Computed values

Formula, Symmetry, System, Theory, Remark, Surface energy [J m⁻²]
Sm3Ni2B2N3, I4/mmm, "(112) slab, spin-paired calculation", r2SCAN meta-GGA, -, 1.3
CsCuGeSe3, P4cc, (210) surface, r2SCAN meta-GGA, perhaps lowered by a distortion, 0.2
Bi2O(SeO4)2, P-1, (011) slab, r2SCAN meta-GGA, -, 0.2
Pd2GeAs, Pmn21, (111) slab, r2SCAN meta-GGA, -, 0.8
ordered Hf0.75Ti0.25NiGe, P-43m, "(111) slab, spin-paired calculation", r2SCAN meta-GGA, -, 2.1
BaLa2Th(BO3)4, P-1, (110) slab, r2SCAN meta-GGA, -, 0.7
MnSiB, I4mm, "(101) slab, spin-paired calculation", r2SCAN meta-GGA, may be polar, 2.9
Hg2WO4, C2/c, (111) slab, r2SCAN meta-GGA, -, 0.4
HfGaSb, Fdd2, (111) surface, r²SCAN+rVV10, -, 1.3
WRu3, P-6m2, (0001) slab, r2SCAN meta-GGA, -, 2.4
NiAs2S4, P21/c, "(100) surface, no spin", r²SCAN+rVV10, -, 0.2
ScMo2B4P, P-6m2, (11-26) slab, r2SCAN meta-GGA, -, 2.1
Cs3LiHfO4, P21/m, (10-1) slab, r2SCAN meta-GGA, -, 0.2
Cd2TiSnO6, P21/c, (001) slab, r2SCAN meta-GGA, -, 1.2
Mo2P, P21/m, (010) slab, r2SCAN meta-GGA, -, 2.3
LiPd2Ga, I4/mmm, (100) slab, r2SCAN meta-GGA, -, 1.3
Pt3Pb2Sb, Cmcm, (310) slab, r2SCAN meta-GGA, -, 0.7
HfZrCu, C2/m, (101) slab, r2SCAN meta-GGA, -, 1.8
Ba2HgTaO6, Fm-3m, (311) slab, r²SCAN+rVV10, -, 1.0
Te5S, C2, (110) slab, r²SCAN+rVV10, -, 0.2
Pt2Be2Tl, I4/mmm, (114) surface, r2SCAN meta-GGA, perhaps lowered by a distortion, 0.4
ordered In0.5Al0.5Sb, I-42d, (101) slab, r²SCAN+rVV10, -, 0.8
LiGe2Br5, Cm, (010) slab, r²SCAN+rVV10, -, 0.2
CsVN2, Immm, (110) slab, r2SCAN meta-GGA, -, 0.2